Calculated properties

Calculations on a substitutional Cu impurity at the Al site (Cu_Al) in sapphire (Al2O3) (neutral, 2 unpaired electrons, 1e20 defects/cm³, averaged over directions) with PBEsol (partly with r2SCAN force constants) + T-matrix and Boltzmann transport (remark: the same calculation in r2SCAN missed its lab check; leaves out scattering by the defect's spin or reorientation) yield a lattice thermal conductivity κL at 200 K of 56.1 W/mK, a lattice thermal conductivity κL at 400 K of 22.8 W/mK and a lattice thermal conductivity κL at 600 K of 14.9 W/mK.
Calculations on a substitutional Fe impurity at the Si site (Fe_Si) in 4H-SiC (space group P6_3mc, hexagonal) (4H polytype, hexagonal (h) Si site, neutral, 1e20 defects/cm³, averaged over directions) with r2SCAN + T-matrix and Boltzmann transport (remark: this method missed its lab check) yield a lattice thermal conductivity κL at 200 K of 460 W/mK, a lattice thermal conductivity κL at 400 K of 174 W/mK and a lattice thermal conductivity κL at 600 K of 112 W/mK.
Calculations on a substitutional Gd impurity at the Al site (Gd_Al) in w-AlN (neutral, 1e20 defects/cm³, averaged over directions) with PBEsol (partly with r2SCAN force constants) + T-matrix and Boltzmann transport (remark: the same calculation in r2SCAN missed its lab check) yield a lattice thermal conductivity κL at 200 K of 130 W/mK, a lattice thermal conductivity κL at 400 K of 86.7 W/mK and a lattice thermal conductivity κL at 600 K of 64.4 W/mK.
Calculations on a substitutional Mo impurity at the B site (Mo_B) in c-BAs (charge -1, no free-carrier scattering, 1e20 defects/cm³) with HSE06 (partly with r2SCAN force constants) + T-matrix and Boltzmann transport (remark: the same calculation in r2SCAN missed its lab check on dopants that give free carriers; from a small supercell, whose images affect the defect strongly) yield a lattice thermal conductivity κL at 200 K of 173 W/mK, a lattice thermal conductivity κL at 400 K of 114 W/mK and a lattice thermal conductivity κL at 600 K of 92.0 W/mK.
Calculations on Mo on Ga's site in zinc-blende GaAs (space group F-43m) (charge -1, no free-carrier scattering, 1e20 defects/cm³) with r2SCAN + T-matrix and Boltzmann transport (remark: this method missed its lab check on dopants that give free carriers; the defect's scattering is probably a little low; the change in the bonds probably reaches beyond the atoms calculated) yield a lattice thermal conductivity κL at 200 K of 53.7 W/mK, a lattice thermal conductivity κL at 400 K of 26.6 W/mK and a lattice thermal conductivity κL at 600 K of 17.3 W/mK.
Calculations on an Au substitutional (Au_C) in cubic diamond (C) (neutral, 3 unpaired electrons, 1e20 defects/cm³) with HSE06 (partly with r2SCAN force constants) + T-matrix and Boltzmann transport (remark: the same calculation in r2SCAN missed its lab check; leaves out scattering by the defect's spin or reorientation; from a small supercell, whose images affect the defect strongly) yield a lattice thermal conductivity κL at 200 K of 524 W/mK, a lattice thermal conductivity κL at 400 K of 485 W/mK and a lattice thermal conductivity κL at 600 K of 443 W/mK.
Calculations on a Be substitutional (Be_Si) in diamond cubic Si (space group Fd-3m, cubic) (charge -2, no free-carrier scattering, 1e20 defects/cm³) with PBEsol (partly with r2SCAN force constants) + T-matrix and Boltzmann transport (remark: the same calculation in r2SCAN missed its lab check on dopants that give free carriers) yield a lattice thermal conductivity κL at 200 K of 178 W/mK, a lattice thermal conductivity κL at 400 K of 78.0 W/mK and a lattice thermal conductivity κL at 600 K of 49.6 W/mK.
Calculations on a substitutional Ga impurity at the Mg site (Ga_Mg) in rock-salt MgO (charge +1, no free-carrier scattering, 1e20 defects/cm³) with HSE06 (partly with r2SCAN force constants) + T-matrix and Boltzmann transport (remark: the same calculation in r2SCAN missed its lab check on dopants that give free carriers; the defect's scattering is probably a little low) yield a lattice thermal conductivity κL at 200 K of 67.0 W/mK, a lattice thermal conductivity κL at 400 K of 33.9 W/mK and a lattice thermal conductivity κL at 600 K of 22.0 W/mK.
Calculations on a substitutional As impurity at the Ga site (As_Ga) in ZnInGaO4 (space group R3m, rhombohedral) (ordered model, neutral, 1e20 defects/cm³, averaged over directions) with r2SCAN + T-matrix and Boltzmann transport (remark: this method missed its lab check; the real, disordered material conducts heat much less well; rough, as an atom is too loosely held to be harmonic) yield a lattice thermal conductivity κL at 200 K of 25.7 W/mK, a lattice thermal conductivity κL at 400 K of 12.6 W/mK and a lattice thermal conductivity κL at 600 K of 8.62 W/mK.
With PBEsol (partly with r2SCAN force constants) + T-matrix and Boltzmann transport, we obtain for a substitutional Y impurity at the Ga site (Y_Ga) in hexagonal GaN (neutral, 1e20 defects/cm³, averaged over directions) (remark: the same calculation in r2SCAN missed its lab check; from a small supercell, whose images affect the defect strongly) a lattice thermal conductivity κL at 200 K of 167 W/mK, a lattice thermal conductivity κL at 400 K of 94.8 W/mK and a lattice thermal conductivity κL at 600 K of 67.0 W/mK.
Calculations on Hf on Ge's site in diamond-cubic Ge (space group Fd-3m) (neutral, Hf relaxed off the site, like an interstitial beside a vacancy, 1e20 defects/cm³) with HSE06 (partly with r2SCAN force constants) + T-matrix and Boltzmann transport (remark: the same calculation in r2SCAN missed its lab check; rough, as its electronic state depends on the k-points) yield a lattice thermal conductivity κL at 200 K of 22.0 W/mK, a lattice thermal conductivity κL at 400 K of 15.0 W/mK and a lattice thermal conductivity κL at 600 K of 11.9 W/mK.
Calculations on C on In's site in bixbyite In2O3 (space group Ia-3) (C2-symmetric In site, charge +1, C relaxed off the site, like an interstitial beside a vacancy, no free-carrier scattering, 1e20 defects/cm³) with HSE06 (partly with r2SCAN force constants) + T-matrix and Boltzmann transport (remark: the same calculation in r2SCAN missed its lab check on dopants that give free carriers; the defect's scattering is probably a little low; rough, as an atom is too loosely held to be harmonic) yield a lattice thermal conductivity κL at 200 K of 12.4 W/mK, a lattice thermal conductivity κL at 400 K of 6.91 W/mK and a lattice thermal conductivity κL at 600 K of 5.08 W/mK.